First-principles data

* Er3Si5 on Si(110), with segregated Sb: r2SCAN with HSE06 band edges (remark: this method failed its lab check; 4f levels left out) φ$_{Bn}$ 0.27 eV, φ$_{Bp}$ 0.85 eV
* RbBr(100) with a NiSi$_2$(111) overlayer: r2SCAN+rVV10 with HSE06 band edges (remark: this method failed a lab check: a barrier's change between two metals on one substrate) φ$_{Bn}$ 3.06 eV, φ$_{Bp}$ 2.30 eV
* CoGa3 on AlAs(001): r2SCAN with HSE06 band edges (remark: this method failed its lab check) φ$_{Bn}$ 0.77 eV, φ$_{Bp}$ 1.22 eV
* VB on Ge(110): r2SCAN with HSE06 band edges (remark: this method failed its lab check) φ$_{Bn}$ 0.35 eV, φ$_{Bp}$ 0.31 eV